Simulation summary

bare Cu(111), tricarbonyl(trimethylenemethane)ruthenium adsorbed on a full inhibitor layer of (dimethylamino)dimethyl(octyl)silane (bound by SiMe2(nOct)(NMe2) → SiC12H28N* + ½ H2; 1.3 per nm²), less one molecule per cell,, 1.48 nm² cell by transition-state theory on optB88-vdW//r²SCAN+rVV10 (remark: not checked against measurements; with estimated vibrations) -> Arrhenius activation energy for molecular desorption (250 °C) 0.71 eV, log10 of the rate constant for non-dissociative desorption in s⁻¹ at 150 °C 9.5, log10 of the rate constant for non-dissociative desorption in s⁻¹ at 250 °C 11.2, log10 of the rate constant for non-dissociative desorption in s⁻¹ at 350 °C 12.3
bare (110) face of tungsten, dimethylbis(methylcyclopentadienyl)hafnium adsorbed on a full inhibitor layer of aniline (bound by aniline → C6H6N* + ½ H2; 2.7 per nm²), less one molecule per cell,, 1.48 nm² surface unit cell by transition-state theory on optB88-vdW//r²SCAN+rVV10 (remark: not checked against measurements; with estimated vibrations) -> Arrhenius activation energy for molecular desorption (250 °C) 1.16 eV, log10 of the rate constant for non-dissociative desorption in s⁻¹ at 150 °C 4.5, log10 of the rate constant for non-dissociative desorption in s⁻¹ at 250 °C 7.2, log10 of the rate constant for non-dissociative desorption in s⁻¹ at 350 °C 9.0
amorphous WO3 with 4.1 OH per nm² (a model of tungsten's native oxide), HfCl4 adsorbed on a full inhibitor layer of butylphosphonic acid (bound by BuPO3H2 + OH* → PC4H10O3* + H2O; 1.4 per nm²), less one molecule per cell,, 1.46 nm² cell by transition-state theory on rev-vdW-DF2//r²SCAN+rVV10 (remark: not checked against measurements; one patch of a glass that a learned potential made; with estimated vibrations) -> Arrhenius activation energy for molecular desorption (250 °C) 0.91 eV, log10 of the rate constant for non-dissociative desorption in s⁻¹ at 150 °C 6.4, log10 of the rate constant for non-dissociative desorption in s⁻¹ at 250 °C 8.5, log10 of the rate constant for non-dissociative desorption in s⁻¹ at 350 °C 9.9
bare (0001) face of ruthenium, bis(acetylacetonato)dicarbonylruthenium adsorbed on a full inhibitor layer of acetylacetone (enol) (bound by Hacac → C5H7O2* + ½ H2; 2.5 per nm²), less one molecule per cell,, 1.57 nm² surface unit cell by transition-state theory on r²SCAN+rVV10 (remark: not checked against measurements; with estimated vibrations) -> Arrhenius activation energy for molecular desorption (250 °C) 2.10 eV, log10 A (s⁻¹), molecular desorption, 250 °C 20.4, log10 of the rate constant for non-dissociative desorption in s⁻¹ at 150 °C -4.6, log10 of the rate constant for non-dissociative desorption in s⁻¹ at 250 °C 0.2, log10 of the rate constant for non-dissociative desorption in s⁻¹ at 350 °C 3.4
amorphous HfO2 with 6.7 OH/nm², tetraisopropoxohafnium adsorbed on a full inhibitor layer of aniline (bound by aniline + OH* → C6H6N* + H2O; 4.2 per nm²), 1.19 nm² surface unit cell by transition-state theory on ωB97M-V//r²SCAN+rVV10 (remark: not checked against measurements; crowded by its periodic images; one patch of a glass that a learned potential made; with estimated vibrations) -> Arrhenius activation energy for molecular desorption (250 °C) 1.11 eV, log10 of the rate constant for non-dissociative desorption in s⁻¹ at 150 °C 6.6, log10 of the rate constant for non-dissociative desorption in s⁻¹ at 250 °C 9.2, log10 of the rate constant for non-dissociative desorption in s⁻¹ at 350 °C 10.9
amorphous SiO2 with 4.1 OH/nm², dicarbonyl(cyclopentadienyl)(ethyl)ruthenium adsorbed on a full inhibitor layer of bis(dimethylamino)dimethylsilane (bound by SiMe2(NMe2)2 + H* → SiC4H12N* + C2H7N; 2.1 per nm²), less one molecule per cell,, 1.45 nm² surface unit cell by transition-state theory on optB88-vdW//r²SCAN+rVV10 (remark: not checked against measurements; one patch of a glass that a learned potential made; the reference layer relaxed to a lower form; the slab has a lower form; with estimated vibrations) -> Arrhenius activation energy for molecular desorption (250 °C) 0.91 eV, log10 of the rate constant for non-dissociative desorption in s⁻¹ at 150 °C 7.1, log10 of the rate constant for non-dissociative desorption in s⁻¹ at 250 °C 9.2, log10 of the rate constant for non-dissociative desorption in s⁻¹ at 350 °C 10.6
amorphous Al2O3 with 7.2 OH per nm², MoCl5 adsorbed on a full inhibitor layer of FC6H4NH2 (bound by FC6H4NH2 + OH* → C6H5NF* + H2O; 3.6 per nm²), less one molecule per cell,, 1.11 nm² cell by transition-state theory on optB88-vdW//r²SCAN+rVV10 (remark: not checked against measurements; one patch of a glass that a learned potential made; the slab has a lower form; with estimated vibrations) -> Arrhenius activation energy for molecular desorption (400 °C) 1.16 eV, log10 of the rate constant for non-dissociative desorption in s⁻¹ at 250 °C 7.9, log10 of the rate constant for non-dissociative desorption in s⁻¹ at 400 °C 10.4, log10 of the rate constant for non-dissociative desorption in s⁻¹ at 550 °C 12.0
amorphous Si3N4 with surface densities of 4.3 NH2 and 4.3 NH per nm², HfCl4 adsorbed on a full inhibitor layer of phenol (bound by phenol → C6H5O* + H*; 1.7 per nm²), 1.16 nm² surface unit cell by transition-state theory on HSE06-D3(BJ)//r²SCAN+rVV10 (remark: not checked against measurements; one patch of a glass that a learned potential made; the slab has a lower form; with estimated vibrations) -> Arrhenius activation energy for molecular desorption (250 °C) 2.23 eV, log10 of the rate constant for non-dissociative desorption in s⁻¹ at 150 °C -7.8, log10 of the rate constant for non-dissociative desorption in s⁻¹ at 250 °C -2.7, log10 of the rate constant for non-dissociative desorption in s⁻¹ at 350 °C 0.7
clean (100) surface of TiN, bis(ethylcyclopentadienyl)ruthenium adsorbed on a full inhibitor layer of benzaldehyde (bound by benzaldehyde → benzaldehyde*; 2.2 per nm²), less one molecule per cell,, 1.78 nm² surface unit cell by transition-state theory on r²SCAN+rVV10 (remark: not checked against measurements; with estimated vibrations) -> Arrhenius activation energy for molecular desorption (250 °C) 1.45 eV, log10 A (s⁻¹), molecular desorption, 250 °C 18.2, log10 of the rate constant for non-dissociative desorption in s⁻¹ at 150 °C 0.9, log10 of the rate constant for non-dissociative desorption in s⁻¹ at 250 °C 4.3, log10 of the rate constant for non-dissociative desorption in s⁻¹ at 350 °C 6.5
bare Co(0001), bis(cyclopentadienyl)cobalt adsorbed on a full inhibitor layer of butanethiol (bound by BuSH → C4H9S* + ½ H2; 6.1 per nm²), less one molecule per cell,, 1.47 nm² cell by transition-state theory on r²SCAN+rVV10 (remark: not checked against measurements; with estimated vibrations) -> Arrhenius activation energy for molecular desorption (250 °C) 0.42 eV, log10 A (s⁻¹), molecular desorption, 250 °C 16.5, log10 of the rate constant for non-dissociative desorption in s⁻¹ at 150 °C 11.5, log10 of the rate constant for non-dissociative desorption in s⁻¹ at 250 °C 12.5, log10 of the rate constant for non-dissociative desorption in s⁻¹ at 350 °C 13.1
disordered RuO2 layer on Ru(0001), with 3.8 OH per nm² (a model of ruthenium's native oxide), bis(cyclopentadienyl)ruthenium adsorbed, 1.57 nm² cell by transition-state theory on r²SCAN+rVV10 (remark: not checked against measurements; one patch of a glass that a learned potential made) -> Arrhenius activation energy for molecular desorption (250 °C) 1.00 eV, log10 A (s⁻¹), molecular desorption, 250 °C 16.7, log10 of the rate constant for non-dissociative desorption in s⁻¹ at 150 °C 4.8, log10 of the rate constant for non-dissociative desorption in s⁻¹ at 250 °C 7.1, log10 of the rate constant for non-dissociative desorption in s⁻¹ at 350 °C 8.6, log10 of the rate constant for non-dissociative desorption in s⁻¹ at 450 °C 9.7
pristine NiSi(010) in the Pnma setting, where b is the smallest lattice parameter, tetrakis(ethylmethylamido)hafnium adsorbed, 2.26 nm² surface unit cell by transition-state theory on r²SCAN+rVV10 (remark: not checked against measurements; the slab has a lower form) -> Arrhenius activation energy for molecular desorption (250 °C) 3.05 eV, log10 A (s⁻¹), molecular desorption, 250 °C 25.1, log10 of the rate constant for non-dissociative desorption in s⁻¹ at 150 °C -11.2, log10 of the rate constant for non-dissociative desorption in s⁻¹ at 250 °C -4.2, log10 of the rate constant for non-dissociative desorption in s⁻¹ at 350 °C 0.5, log10 of the rate constant for non-dissociative desorption in s⁻¹ at 450 °C 3.8
bare (111) face of rhodium, tricarbonyl(trimethylenemethane)ruthenium adsorbed, 0.99 nm² surface unit cell by transition-state theory on optB88-vdW//r²SCAN+rVV10 (remark: not checked against measurements; its electronic state is in doubt; r2SCAN+rVV10's magnetism here may be an artefact) -> Arrhenius activation energy for molecular desorption (250 °C) 2.72 eV, log10 of the rate constant for non-dissociative desorption in s⁻¹ at 150 °C -13.1, log10 of the rate constant for non-dissociative desorption in s⁻¹ at 250 °C -6.9, log10 of the rate constant for non-dissociative desorption in s⁻¹ at 350 °C -2.7, log10 of the rate constant for non-dissociative desorption in s⁻¹ at 450 °C 0.3
AlN(0001), with NH2 on three in four of the top Al atoms and NH3 on the rest, carrying the product of N-H* + Ru(EtCp)(dmpd) → N-Ru(EtCp)* + Hdmpd, H2 adsorbed, 1.00 nm² surface unit cell by transition-state theory on optB88-vdW//r²SCAN+rVV10 (remark: not checked against measurements; the polar slab has an unscreened field; the precursor's own reaction is doubtful) -> Arrhenius activation energy for molecular desorption (250 °C) 0.08 eV, log10 of the rate constant for non-dissociative desorption in s⁻¹ at 150 °C 11.0, log10 of the rate constant for non-dissociative desorption in s⁻¹ at 250 °C 11.2, log10 of the rate constant for non-dissociative desorption in s⁻¹ at 350 °C 11.3, log10 of the rate constant for non-dissociative desorption in s⁻¹ at 450 °C 11.4